Simulation summary

Q: What does r2SCAN give for Pb6PtPdSr2 [Amm2]?
A: The density is 9.739 g/cm³, the mean distance to the nearest neighbour is 2.906 Å, the lattice constant a is 7.106 Å, the lattice constant b is 7.085 Å, the lattice constant c is 11.65 Å and the mean distance from the Pb site to its first shell of neighbours is 2.749 Å.

Task: estimate the r2SCAN result for Rh3IrTi4Sb4 [P-43m].
Answer: density 8.561 g/cm³, mean distance to the nearest neighbour 2.640 Å, lattice constant a 6.116 Å, mean distance from Rh to its 8 nearest neighbours 2.647 Å and mean distance from Ir to its 8 nearest neighbours 2.654 Å

Task: estimate the r2SCAN result for silver tantalate [R-3c].
Answer: density 9.235 g/cm³, mean distance to the nearest neighbour 2.080 Å, lattice constant a 5.522 Å, lattice constant c 13.76 Å and mean distance from the Ag site to its 6 nearest neighbours 2.626 Å
Experiment gives AgTaO3 (perovskite type) a density of 9.244 g/cm³ (X-ray cell volume).

Q: What does PBEsol give for SnSc2Se [R-3m]?
A: The density is 5.524 g/cm³, the mean distance to the nearest neighbour is 2.736 Å, the lattice constant a is 3.697 Å, the lattice constant c is 21.91 Å and the mean distance from the Sc site to its 6 nearest neighbours is 2.815 Å.

Q: What does HSE06 give for CsAgSe [P63/mmc]?
A: The density is 5.381 g/cm³, the mean distance to the nearest neighbour is 3.031 Å, the lattice constant a is 4.598 Å, the lattice constant c is 10.78 Å and the mean distance from the Cs site to its 12 nearest neighbours is 3.783 Å.

Q: What does r2SCAN give for Ga3Zn2Ca [P6/mmm]?
A: The density is 5.646 g/cm³, the mean distance to the nearest neighbour is 2.719 Å, the lattice constant a is 5.600 Å, the lattice constant c is 4.115 Å and the mean distance from the Zn site to its 6 nearest neighbours is 2.617 Å.

Task: estimate the r2SCAN result for LaGe2 [R-3m].
Answer: density 6.206 g/cm³, mean distance to the nearest neighbour 2.763 Å, lattice constant a 3.996 Å and mean distance from the La site to its 8 nearest neighbours 3.218 Å
In experiments on LaGe2 (α-ThSi2 type, I41/amd), the density is 7.059 g/cm³ (pycnometric).

Task: estimate the r2SCAN result for CaInGe [P3m1].
Answer: density 4.853 g/cm³, mean distance to the nearest neighbour 2.816 Å, lattice constant a 4.414 Å, lattice constant c 4.614 Å and mean distance from the Ca site to its 12 nearest neighbours 3.453 Å

Q: What does r2SCAN give for ZnHg2CdTeS3 [Amm2]?
A: The density is 6.322 g/cm³, the mean distance to the nearest neighbour is 2.485 Å, the lattice constant a is 4.230 Å, the lattice constant b is 8.366 Å, the lattice constant c is 11.92 Å and the mean distance from Te to its 4 nearest neighbours is 2.697 Å.

Q: What does r2SCAN give for MgLaRhSi2 [I-4m2]?
A: The density is 5.677 g/cm³, the mean distance to the nearest neighbour is 2.637 Å, the lattice constant a is 4.168 Å, the lattice constant c is 10.85 Å and the mean distance from the Rh site to its 4 nearest neighbours is 2.566 Å.

Task: estimate the r2SCAN result for ZnIrNb2 [P4/mmm].
Answer: density 11.54 g/cm³, mean distance to the nearest neighbour 2.793 Å, lattice constant a 2.857 Å, lattice constant c 7.817 Å and mean distance from the Zn site to its 12 nearest neighbours 2.851 Å

Task: estimate the r2SCAN result for TaZrSi [Imma].
Answer: density 9.322 g/cm³, mean distance to the nearest neighbour 2.808 Å, lattice constant a 5.310 Å, lattice constant b 5.377 Å, lattice constant c 7.493 Å and mean distance from the Si site to its 6 nearest neighbours 2.659 Å

Q: What does r2SCAN give for SnPdY2 [Amm2]?
A: The density is 6.645 g/cm³, the mean distance to the nearest neighbour is 2.968 Å, the lattice constant a is 4.449 Å, the lattice constant b is 4.037 Å, the lattice constant c is 11.21 Å and the mean distance from the Sn site to its 9 nearest neighbours is 3.071 Å.

Q: What does r2SCAN give for Cs3SbF6 [R3]?
A: The density is 4.480 g/cm³, the mean distance to the nearest neighbour is 2.392 Å, the lattice constant a is 7.109 Å, the lattice constant c is 16.12 Å and the mean distance from Cs to its 6 nearest neighbours is 3.001 Å.

Q: What does r2SCAN give for Zr4CO3 [Pm-3m]?
A: The density is 7.212 g/cm³, the mean distance to the nearest neighbour is 2.304 Å, the lattice constant a is 4.608 Å, the mean distance from C to its 6 nearest neighbours is 2.304 Å and the mean distance from O to its 6 nearest neighbours is 2.304 Å.

Task: estimate the r2SCAN result for ZnMg4S2Se3 [Imm2].
Answer: density 3.197 g/cm³, mean distance to the nearest neighbour 2.450 Å, lattice constant a 4.084 Å, lattice constant b 20.43 Å, lattice constant c 5.771 Å and mean distance from the Mg site to its 4 nearest neighbours 2.524 Å

Q: What does r2SCAN give for CaNaAsO4 [I-4]?
A: The density is 2.743 g/cm³, the mean distance to the nearest neighbour is 1.868 Å, the lattice constant a is 5.562 Å, the lattice constant c is 7.907 Å and the mean distance from the Ca site to its 4 nearest neighbours is 2.262 Å.

Q: What does r2SCAN give for Zn2Pd3PtSi4 [C2]?
A: The density is 7.858 g/cm³, the mean distance to the nearest neighbour is 2.465 Å, the lattice constant a is 8.906 Å, the lattice constant b is 6.894 Å, the lattice constant c is 5.501 Å and the β of the conventional cell is 108.6 °.

Task: estimate the HSE06 result for GaAlIn2Se4 [C2].
Answer: density 4.781 g/cm³, mean distance to the nearest neighbour 2.578 Å, lattice constant a 10.38 Å, lattice constant b 8.558 Å, lattice constant c 6.215 Å and β of the conventional cell 126.1 °

Task: estimate the r2SCAN result for Rh7Ti [Fm-3m] (under biaxial strain of +2% in the (001) plane).
Answer: density 11.31 g/cm³, mean distance to the nearest neighbour 2.695 Å, shortest distance from Rh to its first shell of neighbours 2.695 Å, longest distance from Rh to its first shell of neighbours 2.747 Å and strain normal to the (001) plane -1.844 %

Q: What does PBEsol give for Mg5Cd2O7 [R3m]?
A: The density is 4.165 g/cm³, the mean distance to the nearest neighbour is 1.997 Å, the lattice constant a is 3.306 Å, the lattice constant c is 57.91 Å and the mean distance from the O site to its 4 nearest neighbours is 2.044 Å.

Task: estimate the r2SCAN+rVV10 result for WHfS2Te2 [P3m1].
Answer: density 7.814 g/cm³, mean distance to the nearest neighbour 2.584 Å, lattice constant a 3.582 Å, lattice constant c 13.04 Å and mean distance from the W site to its 6 nearest neighbours 2.603 Å

Q: What does r2SCAN give for Ta2AgPdAl2 [C2/m]?
A: The density is 11.00 g/cm³, the mean distance to the nearest neighbour is 2.673 Å, the lattice constant a is 8.724 Å, the lattice constant b is 5.182 Å, the lattice constant c is 5.155 Å and the β of the conventional cell is 125.3 °.

Task: estimate the r2SCAN result for Au3CuBa8 [C2/m].
Answer: density 5.820 g/cm³, mean distance to the nearest neighbour 3.412 Å, lattice constant a 11.45 Å, lattice constant b 11.46 Å, lattice constant c 8.138 Å and β of the conventional cell 110.6 °

Q: What does r2SCAN give for AlGaIn3As5 [R3m]?
A: The density is 5.174 g/cm³, the mean distance to the nearest neighbour is 2.539 Å, the lattice constant a is 4.194 Å, the lattice constant c is 51.56 Å and the mean distance from the As site to its 4 nearest neighbours is 2.573 Å.

Task: estimate the r2SCAN result for Na2InAlSe3S [P1].
Answer: density 3.486 g/cm³, mean distance to the nearest neighbour 2.466 Å, lattice constant a 6.573 Å, lattice constant b 6.642 Å, lattice constant c 6.755 Å and mean distance from Se to its 4 nearest neighbours 2.693 Å

Task: estimate the r2SCAN result for TaRuCN [Amm2].
Answer: density 12.16 g/cm³, mean distance to the nearest neighbour 2.102 Å, lattice constant a 2.960 Å, lattice constant b 5.637 Å, lattice constant c 10.09 Å and mean distance from the Ta site to its 6 nearest neighbours 2.207 Å

Q: What does HSE06 give for Ca6SeTe2S3 [C2]?
A: The density is 3.472 g/cm³, the mean distance to the nearest neighbour is 2.884 Å, the lattice constant a is 7.346 Å, the lattice constant b is 12.68 Å, the lattice constant c is 7.343 Å and the β of the conventional cell is 110.3 °.

Task: estimate the r2SCAN result for InAgPt2 [P4/mmm].
Answer: density 15.26 g/cm³, mean distance to the nearest neighbour 2.840 Å, lattice constant a 4.141 Å, lattice constant c 3.889 Å and mean distance from the Ag site to its 12 nearest neighbours 2.870 Å

Task: estimate the PBEsol result for beryllium antimonide [P-3m1].
Answer: density 5.393 g/cm³, mean distance to the nearest neighbour 2.446 Å, lattice constant a 3.820 Å, lattice constant c 6.594 Å and mean distance from the Be site to its first shell of neighbours 2.541 Å

Q: What does r2SCAN give for Ga4NAs3 [Amm2]?
A: The density is 5.478 g/cm³, the mean distance to the nearest neighbour is 2.213 Å, the lattice constant a is 3.813 Å, the lattice constant b is 7.642 Å, the lattice constant c is 10.77 Å and the mean distance from the Ga site to its first shell of neighbours is 2.237 Å.

Task: estimate the r2SCAN result for Lu3HfPd4 [Cm].
Answer: density 11.64 g/cm³, mean distance to the nearest neighbour 2.771 Å, lattice constant a 7.046 Å, lattice constant b 9.007 Å, lattice constant c 5.375 Å and β of the conventional cell 109.2 °